AlAsO4 in Pnc2, no. 30
functional: r2SCAN
calculated smallest valence-to-conduction band separation at the same k-point: 2.68 eV

RbBa2Nb3O10 (rubidium barium niobium oxide) in P1, no. 1
functional: HSE06
calculated smallest valence-to-conduction band separation at the same k-point: 3.82 eV